Calculated properties

| Compound | Space group | System | Theory | Mask-induced best-focus difference between two pitches [nm] | Contrast of the reticle's dense line/space pattern [%] |
|---|---|---|---|---|---|
| Al4 Ir2 Mn1 | No. 166 | gap: HSE06 | Meep, on r2SCAN | 5.6 | 97.9 |
| Sc3MgAg4 | P4/mmm | gap: HSE06 | Meep, on PBEsol | 10.1 | 93.3 |
| WC-type HfS | No. 187 | gap: HSE06 | Meep, on r2SCAN | 6.3 | 98.1 |
| Co1 In1 | No. 191 | gap: HSE06 | Meep, on PBEsol | 11.6 | 92.8 |